Calculated properties

CdHg4Zn3Se8 (R3m) / DFT-HSE06 / formation energy per atom: -0.6 eV/atom
Sc₃Pb (Pm3̄m) / DFT-HSE06 / frequency of the lowest Γ-point optical mode (negative values denote imaginary frequencies): 119.2 cm⁻¹
TaCo5 (Cmmm), on the lattice of TaRh5 / DFT-r2SCAN / mean NN distance: 2.665 Å / mean bond length between the Co site and its 12 nearest neighbours: 2.716 Å
Heusler FeCo₂Ge (Fm3̄m), +1.6% uniaxial strain along [111] / DFT-HSE06 / average volume per atom: 12 Å3/atom
ε-indium monoselenide, +3.38% shear strain between [1-100] and [0001] / r2SCAN+D3(BJ) / frequency of the lowest Γ-point optical mode (negative values denote imaginary frequencies): 15.11 cm⁻¹
BaCaZnCd (F4̄3m) / DFT-r2SCAN (remark: doubtful) / total EPC strength λ: 0.699
PdPtSn₄ (P4/mmm) / DFT-PBEsol / bulk modulus B: 98 GPa
Ca2TeF2 (Fmmm) / AFQMC / cohesive energy (E_coh): 4.815 eV/atom
CaSn₂O₅ (C2/c) / DFT-PBEsol / frequency of the lowest Γ-point optical mode (negative values denote imaginary frequencies): -69.79 cm⁻¹ / mean high-frequency relative permittivity: 4.191 / n_avg (long-wavelength limit, mean over directions): 2.047
molybdenum(III) oxide (R3̄c) / vdW-DF3-opt1 / calculated energy gap: 0.0 eV
ScInGaN₃ (P3m1), at 3 GPa / MVS / calculated energy gap: 2.4 eV
CuPO₂ (I4̄2d) / DFT-HSE06 (remark: doubtful: it relaxed to a cell whose proportions differ from the given one's by over 8%) / frequency of the lowest Γ-point optical mode (negative values denote imaginary frequencies): -781.7 cm⁻¹